Computed values

## ZnBe₂N₂ [R3̄m]
HSE06 results
volume: 9 Å³/atom

## NbVO5 [Pnma], gap: HSE06, wavelength: 193, period: 100, width: 30, height: 150
Meep, on r2SCAN with the gap of HSE06 results
wire-grid extinction ratio at 193 nm: 18.5 dB
wire-grid transmittance at 193 nm: 27 %

## Na₂O₂ [P6̄2m]
HSE06 results
theoretical least direct gap: 4.41 eV

## MgTi₂O₄ [P4₁], gap: own, wavelength: 589, thickness: 30
r2SCAN+U with independent particles and r2SCAN+U's gap results
spread of the onset of absorption between polarisations: 0.06 eV
absorption coefficient at 589 nm: 22.16 per μm
limiting solar efficiency of a film 30 nm thick: 12.8 %
electronic permittivity by independent particles: 5.29